Computed values

When VTi2ZrC4 in C2/m, #12 (-3.6% biaxial strain parallel to (001), zero out-of-plane strain) is calculated with DFT-PBEsol (remark: doubtful: the average over energy may be far from the value at the Fermi level itself, and can even change the other way), the electronic density of states near the Fermi level (within about 0.2 eV) is 0.270 states/eV per atom. When SiBi4Te7 in P-3m1, #164 ((0001)-plane biaxial strain: +1.5%) is calculated with GFN1-xTB (tight binding), the strain energy per atom is 0.609 meV/atom and the ⟨σ∥⟩ (tension positive) is 0.227 GPa. When In8AlGaP6Bi4 in C2, #5 is calculated with DFT (r2SCAN), the calculated VBM–CBM gap is 0.0 eV. We ran AM05 on GaY2Sc2N5 in R-3m, #166 and found that its atomic volume is 12 Å3/atom. When Al5CuIrTi in P3m1, #156 ((0001)-plane biaxial strain: +1%) is calculated with PET-OMAD-S (machine-learned potential), the strain energy per atom is 2.337 meV/atom and the ⟨σ∥⟩ (tension positive) is 2.427 GPa. We ran BEEF-vdW on Nb4Ru2NiAl9 in P4mm and found that its electronic density of states near the Fermi level (within about 0.4 eV) is 0.705 states/eV per atom. When NiMnBaP2 in I-4m2, #119 is calculated with PBEsol+DMFT, the calculated VBM–CBM gap is 0.0 eV. When SrAuNi4 in P-6m2 is calculated with DFT-PBEsol, the calculated VBM–CBM gap is 0.0 eV. We ran PET-OMAD-S (machine-learned potential) on SbGa2Al4P7 in Imm2, #44 and found that its atomic volume is 21 Å3/atom. We ran DFT-PBEsol on CoHgC4N4Se4 in I-4, #82 (remark: doubtful) and found that its me* is 2.35 m0. When BiY2Te in Fd-3m, #227 is calculated with DFT (r2SCAN), the calculated VBM–CBM gap is 0.0 eV. We ran HSE12s on BiSe2 in R-3m, #166 and found that its electronic density of states near the Fermi level (within about 0.2 eV) is 0.712 states/eV per atom. We ran DFT-PBEsol on CuSbAs2 in I-42d, #122 ((001)-plane biaxial strain: +1.5%) and found that its electronic density of states near the Fermi level (within about 0.2 eV) is 0.168 states/eV per atom, its strain energy per atom is 2.643 meV/atom and its ⟨σ∥⟩ (tension positive) is 1.200 GPa. When IrHf5 in C2/m, #12 is calculated with DFT-PBEsol, the formation energy per atom is -0.3 eV/atom. When Au2Pd in C2/m, #12 (under uniaxial strain of -2.4% in the [010] direction) is calculated with EAM (force field), the atomic volume is 16 Å3/atom. When Ga2Nb4BC in P312, #149 is calculated with PET-OMAD-S (machine-learned potential), the atomic volume is 15 Å3/atom. We ran r2SCAN+SOC on Al5Cu2Ni2Rh in P4mm, #99 ((001)-plane biaxial strain: +0.5%) and found that its atomic volume is 13 Å3/atom. We ran SevenNet-0 (machine-learned potential) on MgBaAsH in P4/nmm, #129 and found that its formation energy per atom is -0.9 eV/atom. We ran DFT (r2SCAN) on AuCuCs2C4 in P4/mmm, #123 and found that its density ρ is 4.108 g cm⁻³, its average nearest-neighbor distance is 1.955 Å, its a-axis lattice constant is 4.793 Å, its c-axis length is 10.11 Å and its average nearest-neighbor distance at the 8-coordinate Cs site is 3.447 Å. We ran PBEsol+SOC on A-type Eu2O3 in P-3m1 and found that its magnetic moment per atom is 2.4 μB/atom. When TlBa2O3F in P4/nmm, #129 is calculated with hybrid DFT (HSE06), the calculated minimum direct band gap is 2.759 eV. When Sn2Te in Cmcm, #63 is calculated with HSE12s, the calculated VBM–CBM gap is 0.0 eV. When NiPd4Co3 in Pmm2, #25 (under uniaxial strain of -1% in the [010] direction) is calculated with hybrid DFT (HSE06), the calculated VBM–CBM gap is 0.0 eV. When Ni5Pt7 in Pmm2, #25 ((010)-plane biaxial strain: +1%) is calculated with hybrid DFT (HSE06), the electronic density of states near the Fermi level (within about 0.4 eV) is 0.358 states/eV per atom, the spin polarisation near the Fermi level is -11.38 % and the maximum site-projected spin moment is 1.335 μ_B. We ran DFT-PBEsol on Ba2AgSbO6 in I4/m and found that its formation energy per atom is -1.8 eV/atom. When C14H12F12I2N2 in P-1 (at 6 GPa) is calculated with r2SCAN+D3(BJ), the maximum distance from I to its first-shell neighbors is 2.148 Å and the change in cell volume is -21.35 %. When MgPbSn4Se6 in C2/m, #12 is calculated with DFT (r2SCAN), the formation energy per atom is -0.6 eV/atom. When InYb3C in Pm-3m, #221 (-1.5% [111] uniaxial strain, lateral dimensions fixed) is calculated with GAM, the electronic density of states near the Fermi level (within about 0.2 eV) is 1.464 states/eV per atom, the strain energy per atom is 1.546 meV/atom and the σ (uniaxial, tension positive) is -0.958 GPa. When NaInBiH in P63mc is calculated with AM05 (remark: doubtful: it includes the strain energy of another functional's geometry), the formation energy per atom is -0.1 eV/atom. We ran hybrid DFT (HSE06) on Zr2LaNaO6 in P4/mmm, #123 and found that its calculated VBM–CBM gap is 4.7 eV. When InAl2 in P-3m1 (-1% biaxial strain in the (0001) plane) is calculated with WC (remark: without LO-TO splitting), the top zone-centre optical mode is 256 cm-1. We ran rev-vdW-DF2 on Al2TeS4 in C2/m, #12 and found that its lowest zone-center optical phonon frequency (negative if imaginary) is 65.49 cm-1.